Computed values

Ba₈Cd₃Cu₃Zn₂ (space group #1) by HSE => calculated electronic band gap 0.00 eV
Ti₂Br₅F (space group #38) by LDA => calculated electronic band gap 0.00 eV
CaPbTi2O6 (space group P4mm) by LDA (VWN) => calculated electronic band gap 1.96 eV
Y₄SeS₂ (space group #166) by HISS => calculated electronic band gap 0.00 eV
MnAl₂TiO₆ (space group #146), +1% biaxial strain in (0001), no Poisson relaxation by HSE (remark: not the ground state) => calculated electronic band gap 3.40 eV
Sc₄TeSe₅ (space group #5) by HSE => calculated electronic band gap 1.75 eV
HfVAg (space group P4/nmm) by r2SCAN+SOC => calculated electronic band gap 0.00 eV
cubic scandium dodecaboride, P = 1.5 GPa by GGA-PBEsol => calculated electronic band gap 0.00 eV; vs experimental value: ScB12 (phase not stated) at ambient pressure: band gap = 0 eV (a metal, no gap)
SrMnTeO₆ (space group #149) by DD-r2SCANH => calculated electronic band gap 4.92 eV
Cu₂ZnGeS₂Te₂ (space group #5), (001) biaxial strain, ε = +2.4% by r²SCAN => calculated electronic band gap 0.24 eV
Ba₄Zn₂PNAs₂ (space group #6), (001) biaxial strain, ε = -1% by evGW0@PBEsol (remark: doubtful: the step to a band edge, which was taken from another method's bands, may not hold here) => calculated electronic band gap 1.04 eV
TiSn₂Pt₂S₁₀ (space group #156), using the TiSn₂Pt₂Se₁₀ cell parameters by HSE => calculated electronic band gap 0.81 eV
CaV₂O₆ (calcium metavanadate) (space group #12) by B3LYP => calculated electronic band gap 4.15 eV
Cs₂RbAsF₆ (space group #225), +2.4% biaxial strain in (110), no Poisson relaxation by HSE => calculated electronic band gap 5.69 eV
Mo5Ag2 (space group C2/m) by HISS => calculated electronic band gap 0.00 eV
Rb₃RhO₄ (space group #139), ε_[100] = -1%, uniaxial by v2-sregTM => calculated electronic band gap 0.00 eV